First-principles data

| Crystal | Method | Remark | Surface-diffusion hop rate per path, lowest-barrier direction, 25 °C [s⁻¹] | Surface-diffusion hop rate per path, lowest-barrier direction, 100 °C [s⁻¹] | Surface-diffusion hop rate per path, lowest-barrier direction, 250 °C [s⁻¹] | Surface-diffusion hop rate per path, lowest-barrier direction, 400 °C [s⁻¹] |
|---|---|---|---|---|---|---|
| single Al adatom on bare CoSi2(111), ending in a Si-Co-Si trilayer | transition-state theory on r2SCAN+rVV10 | this method missed its lab check on barriers | 2.7e-06 | 0.015 | 270 | 61000 |